DFT results

Within r2SCAN on HSE06 geometries, a defect pair of substitutional Mg on the Al site and substitutional Be on the Al site in wurtzite AlN (space group P6₃mc) (charge 0, spin 1, about C1 symmetry, nucleus: Al with 4 N at 1.87 to 1.90 Å, 1.88 Å from the atom with the most spin) is found to have an e²qQ/h of ²⁷Al of 4.50 MHz and a spin-up minus spin-down electron count in the atom's Voronoi cell of -0.003 electrons.
Within r2SCAN on HSE06 geometries, a Ta interstitial in alpha-Al₂O₃ (charge 0, spin 1/2, about C1 symmetry, nucleus: Al with 5 O at 1.84 to 2.09 Å, 2.58 Å from the atom with the most spin) is found to have an e²qQ/h of ²⁷Al of -15.2 MHz and a spin-up minus spin-down electron count in the atom's Voronoi cell of -0.003 electrons.